DFT results

Formula; Space group; Method; Volume per atom [Å3/atom]
Ti4Sn14IrTaO40; P-1; r2SCANh; 11.6